Formula; Space group; System; Method; Remark; Surface energy [J/m²]
orthorhombic CoWB; #62; (001) facet, non-spin-polarized; r²SCAN; -; 3.81
rhombohedral NiCuO₃; #148; (0001) facet; r²SCAN; -; 0.81
orthorhombic LiScO₂ (lithium scandium oxide); #62; (011) facet; r²SCAN; -; 1.23
cubic Fe₄ZrSc; #216; (210) facet; r²SCAN; -; 2.40
Fe3Ga2; R-3m; (02-21) surface; r²SCAN; perhaps lowered by a distortion; 1.58
orthorhombic PrK₂Cl₅; #62; (001) facet; r²SCAN+rVV10; -; 0.33
hexagonal LaLi₆As₃; #186; (11-20) facet; r²SCAN; perhaps lowered by a distortion; 0.78
orthorhombic GaTi₄B₆; #65; (010) facet; GGA-PBEsol; -; 1.83